According to rev-vdW-DF2, AlH₃Cl/γ-TiAl(110) (Al-terminated) (remark: a bond is so stretched that an adsorbate may be little more than its pieces) has a shortest interfacial Al–Ti bond, adsorbate Al to surface Ti of 2.76 Å, a nearest-neighbour distance from adsorbate Al to surface Al of 2.77 Å, a shortest interfacial H–Ti bond, adsorbate H to surface Ti of 1.85 Å, a shortest interfacial H–Al bond, adsorbate H to surface Al of 1.76 Å, an aluminum–chlorine bond length in the adsorbate of 2.14 Å and an aluminum–hydrogen bond length in the adsorbate of 1.78 Å.

At the rev-vdW-DF2 level, Al(C₂H₅)F₂ surface species on an Al₃Ti(110) slab with aluminum termination shows a shortest interfacial Al–Ti bond, adsorbate Al to surface Ti of 2.85 Å, a nearest-neighbour distance from adsorbate Al to surface Al of 2.85 Å, a shortest interfacial F–Al bond, adsorbate F to surface Al of 1.88 Å, an aluminum–carbon bond length in the adsorbate of 1.97 Å, an adsorbate C–C bond length of 1.53 Å and an aluminum–fluorine bond length in the adsorbate of 1.87 Å.